DFT results

At the r2SCAN level, a (0 1 0)-oriented surface of Sr2CoReO6 (P21/c, no. 14) (11.0 Å thick film) (remark: not the ground state; doubtful) shows a magnetization M of 0.20 μ_B/atom.
At the PBEsol level, UAs (Fm-3m) shows a magnetization M of 1.06 μ_B/atom.
At the LDA level, the (10-10) surface of CoAl5 (P-3m1) (9.7 Å film) shows a magnetization M of 0.00 μ_B/atom.
According to PBEsol, the (110) surface of Ti5Fe4Rh (P4/mmm) (6.2 Å film) has a magnetization M of 0.10 μ_B/atom.
According to PBEsol, a thin film exposing the (100) face of VRhAs (thickness ~12 Å, Bi replacing the outermost As atoms) has a magnetization M of 0.04 μ_B/atom.
At the LDA level, the (10-11) surface of U2PN2 (P-3m1) (5.8 Å film) shows a magnetization M of 0.42 μ_B/atom.
According to PBEsol, MnAu5In (P4/mmm, no. 123) has a magnetization M of 0.63 μ_B/atom.
According to HISS, a (001) film of IrPt (about 8 Å thick, with Co for the outermost Ir) has a magnetization M of 1.03 μ_B/atom.
According to r2SCAN+D3(BJ), TiZrSeO5 (Pm) has a magnetization M of 0.01 μ_B/atom.
According to HSEsol, a (11-20) film of Ti2GaN (about 9 Å thick (on the ordered crystal's own axes), with Zr for the outermost Ti) has a magnetization M of 0.00 μ_B/atom.
At the r2SCAN level, a (1 1 0)-oriented surface of VWGe4 (P4/mmm, no. 123) (9.3 Å thick film) shows a magnetization M of 0.28 μ_B/atom.
According to r2SCAN+rVV10, a (0 0 1)-oriented surface of MnAu6Ag2 (C2/m, no. 12) (16.4 Å thick film) has a magnetization M of 0.51 μ_B/atom.
According to r2SCAN, the (11-20) surface of NiCu3 (P-6m2) (3.7 Å film) has a magnetization M of 0.17 μ_B/atom.
According to PBEsol, a (1 1 1)-oriented surface of Rb2ReI6 (Fm-3m, no. 225) (13.0 Å thick film) (remark: not the ground state) has a magnetization M of 0.33 μ_B/atom.
At the HSE12s level, a thin film exposing the (001) face of CeTeCl (thickness ~8 Å, Se replacing the outermost Te atoms) shows a magnetization M of 0.33 μ_B/atom.
According to PBEsol, the (100) surface of YMn2PN (Cmcm) (3.6 Å film) has a magnetization M of 0.74 μ_B/atom.
According to PBEsol+U, Fe2HfF8 (I-42m, no. 121) has a magnetization M of 0.73 μ_B/atom.
At the r2SCAN level, the (100) surface of V4Ru4Ir5 (I4/m) (4.8 Å film) shows a magnetization M of 0.09 μ_B/atom.
According to r2SCAN, a two-dimensional (2D) nanosheet of Fe2Ga2S5 (P63/mmc, no. 194) (1-layer slab) (remark: not the ground state) has a magnetization M of 0.89 μ_B/atom.
According to HSE06, a (11-20)-oriented surface of UHg2 (P6/mmm, no. 191) (12.7 Å thick film) has a magnetization M of 1.06 μ_B/atom.
According to r2SCAN, Sr2SnRuO6 (C2/m, no. 12) has a magnetization M of 0.20 μ_B/atom.
According to PBEsol, MnPdCoNi5 (Amm2, no. 38) has a magnetization M of 1.06 μ_B/atom.
According to LDA, a thin film exposing the (110) face of IrCoCuAl (thickness ~8 Å, Ga replacing the outermost Al atoms) has a magnetization M of 0.35 μ_B/atom.
At the r2SCAN level, Cs2FeF4 (I4/mmm, no. 139) shows a magnetization M of 0.57 μ_B/atom.